Calculated properties

Within HSE06, a Ge dopant on a Sb site in In4AlP3Sb2 (I-4m2, #119) (1 in 6) (remark: doubtful: it includes the strain energy of another functional's geometry) is found to have a substitution energy of 1.0 eV.
A (010) slab of CaAg3Ga3 (P21/m, #11) (8.7 Å film) was studied in HSE06, where its work function Φ equals 3.8 eV.
Within WC, Ta2Si (I4/mcm) is found to have an electronic density of states near the Fermi level (within about 0.4 eV) of 0.596 states/eV per atom.
Within r2SCAN, U4Ir4GaSn (P4/m, #83) (remark: doubtful: it includes the strain energy of another functional's geometry) is found to have an E_mix (ref. U2Ir2Sn and U2Ir2Ga, both P4/mbm) of -3.574 meV atom⁻¹.
A (010) film of HfCo6Zn5 (about 12 Å thick ({110} on the underlying cubic axes), with Hg for the outermost Zn) was studied in HISS (remark: doubtful), where its work function Φ equals 4.5 eV.
Sc4AsTe4 (C2/m, #12) was studied in r2SCAN+SOC, where its electronic density of states near the Fermi level (within about 0.4 eV) equals 0.351 states/eV per atom.
Within r2SCAN, a neutral Ru vacancy (next to 5 Rh and 7 Ru) in Ru4Rh3 (P63/m, #176) (28-atom cell) is found to have a mean radial shift ⟨Δr⟩ of the defect's first neighbours (negative if inward) of -0.020 Å and a maximum host-atom displacement Δr_max of 0.044 Å.
Ta3Re3S11Cl (P1, #1) (close pair) was studied in optB88-vdW (remark: doubtful: it includes the strain energy of another functional's geometry), where its binding energy Eb of the defect pair (negative for attraction) equals 0.660 eV.